formula & case & functional & remark & energy of mixing from Ga2TeSe and Ga2TeS as such sheets [meV/atom] \\
\hline
Ga6Te3SeS2 & sheet & PET-MAD-S 1.6 (machine-learned potential) & doubtful: the cell and its end members may not have kept one structure & -0.518 \\